First-principles data

[HSE06 on r2SCAN geometries] amorphous indium gallium zinc oxide with an atomic ratio of In:Ga:Zn = 10:1:1, In atom (bonded to 6 O; 3.97 Å from the defect) at an O vacancy holding one H (charge +1; as H on metal; the missing O was bonded to 2 In and 1 Ga; nearest metals In at 1.8 Å, In at 2.2 Å, Ga at 2.8 Å, In at 3.2 Å and In at 3.6 Å) (remark: such values missed their lab check, which had only other elements; a learned potential made the glass): ¹¹⁵In NMR quadrupolar coupling parameter C_Q = -202 MHz
[LAK on r2SCAN geometries] a-In-Ga-O (cation ratio In:Ga = 2:1), In atom (bonded to 6 O; 3.32 Å from the defect) at an O vacancy holding one H (charge -1; as H on metal; the missing O was bonded to 2 In and 2 Ga; nearest metals In at 1.9 Å, Ga at 2.1 Å, In at 2.2 Å, Ga at 2.3 Å and Ga at 3.4 Å) (remark: such values missed their lab check, which had only other elements; a learned potential made the glass; it may ionize in a larger cell; metals trap two of the electrons, and in HSE06 such forms are almost never as stable as charge +1; includes a lasting rearrangement of the glass): ¹¹⁵In NMR quadrupolar coupling parameter C_Q = -155 MHz
[r²SCAN] a-In-Zn-O (cation ratio In:Zn = 5:1), In atom (bonded to 5 O; to 6 O without the defect; 2.66 Å from the defect) at an O vacancy (charge +2; the missing O was bonded to 4 In; nearest metals In at 2.3 Å, In at 2.7 Å, In at 2.7 Å, In at 2.9 Å and In at 3.5 Å) (remark: such values missed their lab check, which had only other elements; a learned potential made the glass; includes a lasting rearrangement of the glass): ¹¹⁵In NMR quadrupolar coupling parameter C_Q = 227 MHz, EFG asymmetry parameter η = 0.77
[LAK on r2SCAN geometries] amorphous In-Ga-Zn oxide (In:Ga:Zn = 3:2:1), In atom (bonded to 6 O; 3.54 Å from the defect) at an O vacancy holding one H (charge -1; as H on metal; the missing O was bonded to 1 In, 1 Ga and 1 Zn; nearest metals In at 1.9 Å, Ga at 2.0 Å, Zn at 2.4 Å, In at 2.5 Å and Ga at 3.0 Å) (remark: such values missed their lab check, which had only other elements; a learned potential made the glass; it may ionize in a larger cell; metals trap two of the electrons, and in HSE06 such forms are almost never as stable as charge +1; includes a lasting rearrangement of the glass): ¹¹⁵In NMR quadrupolar coupling parameter C_Q = -107 MHz
[LAK on r2SCAN geometries] In2O3 with an amorphous structure, In atom (bonded to 6 O; 3.49 Å from the defect) at interstitial H (charge -1; as a hydroxyl; nearest metals In at 2.6 Å, In at 2.7 Å, In at 2.9 Å, In at 3.2 Å and In at 3.2 Å) (remark: such values missed their lab check, which had only other elements; a learned potential made the glass; metals trap two of the electrons, and in HSE06 such forms are almost never as stable as charge +1; includes a lasting rearrangement of the glass): ¹¹⁵In NMR quadrupolar coupling parameter C_Q = 241 MHz
[HSE06 on r2SCAN geometries] a-In-Ga-O (cation ratio In:Ga = 3:1), In atom (bonded to 5 O and 1 H; to 6 O without the defect; 2.16 Å from the defect) at an O vacancy holding two H (charge +2; as one H on metal and a hydroxyl; the missing O was bonded to 4 In; nearest metals In at 2.2 Å, In at 2.2 Å, In at 2.2 Å, In at 2.7 Å and In at 3.8 Å) (remark: such values missed their lab check, which had only other elements; a learned potential made the glass): ¹¹⁵In NMR quadrupolar coupling parameter C_Q = -188 MHz
[r²SCAN] a-In-Zn-O (cation ratio In:Zn = 2:1), In atom (neighbours O at 2.18, 2.19, 2.20, 2.20 and 2.23 Å; H at 1.92 Å; nearest metal In at 3.03 Å; 1.92 Å from the defect) at an O vacancy holding one H (charge -1; as H on metal; the missing O was bonded to 3 In; nearest metals In at 1.7 Å, In at 1.9 Å, In at 2.2 Å, In at 3.3 Å and In at 3.7 Å) (remark: such values missed their lab check, which had only other elements; a learned potential made the glass; it may ionize in a larger cell; metals trap two of the electrons, and in HSE06 such forms are almost never as stable as charge +1): ¹¹⁵In NMR quadrupolar coupling parameter C_Q = 94 MHz, EFG asymmetry parameter η = 0.62
[LAK on r2SCAN geometries] a-In-Ga-O (cation ratio In:Ga = 1:1), In atom (bonded to 6 O; 3.68 Å from the defect) at an O vacancy with one H 4.3 Å away (charge -1; as H on metal; the missing O was bonded to 1 In and 2 Ga; the metals nearest to the vacant site are Ga at 1.6 Å, Ga at 1.7 Å, In at 1.8 Å, Ga at 2.7 Å and Ga at 4.2 Å) (remark: such values missed their lab check, which had only other elements; a learned potential made the glass; metals trap two of the electrons, and in HSE06 such forms are almost never as stable as charge +1): ¹¹⁵In NMR quadrupolar coupling parameter C_Q = 186 MHz
[HSE06 on r2SCAN geometries] amorphous InGaZnO4 generated with a cooling rate of 3 K/ps, In atom (bonded to 4 O and 1 H; to 5 O without the defect; 1.35 Å from the defect) at an O vacancy with one H 2.1 Å away (charge -1; as H on metal; the missing O was bonded to 2 In, 1 Ga and 1 Zn; the metals nearest to the vacant site are In at 1.3 Å, In at 2.1 Å, Ga at 2.3 Å, Zn at 2.7 Å and Ga at 3.4 Å) (remark: such values missed their lab check, which had only other elements; a learned potential made the glass; metals trap two of the electrons, and in HSE06 such forms are almost never as stable as charge +1): ¹¹⁵In NMR quadrupolar coupling parameter C_Q = 274 MHz
[HSE06 on r2SCAN geometries] amorphous indium gallium zinc oxide with an atomic ratio of In:Ga:Zn = 2:3:1, In atom (bonded to 4 O; 3.52 Å from the defect) at interstitial H (charge +1; as a hydroxyl; nearest metals Ga at 2.4 Å, Ga at 2.7 Å, Ga at 2.7 Å, Ga at 3.4 Å and In at 3.5 Å) (remark: such values missed their lab check, which had only other elements; a learned potential made the glass): ¹¹⁵In NMR quadrupolar coupling parameter C_Q = 203 MHz
[r²SCAN] amorphous In-Ga-Zn oxide (In:Ga:Zn = 2:1:3), In atom (bonded to 5 O; 2.94 Å from the defect) at interstitial H (charge -1; as H on metal; nearest metals In at 1.9 Å, In at 2.5 Å, In at 2.5 Å, Zn at 2.5 Å and Ga at 2.7 Å) (remark: such values missed their lab check, which had only other elements; a learned potential made the glass; usually not the lowest form at this charge): ¹¹⁵In NMR quadrupolar coupling parameter C_Q = 400 MHz, EFG asymmetry parameter η = 0.54
[LAK on r2SCAN geometries] amorphous In-Ga oxide (In:Ga = 1:2), In atom (neighbours O at 2.15, 2.24, 2.25, 2.26 and 2.33 Å; H at 1.77 Å; nearest metal Ga at 3.29 Å; 1.77 Å from the defect) at interstitial H (charge -1; as H on metal; nearest metals In at 1.8 Å, Ga at 2.3 Å, Ga at 2.5 Å, In at 3.0 Å and In at 3.1 Å) (remark: such values missed their lab check, which had only other elements; a learned potential made the glass; usually not the lowest form at this charge; the sign means little, as η is near 1): ¹¹⁵In NMR quadrupolar coupling parameter C_Q = 262 MHz, EFG asymmetry parameter η = 0.96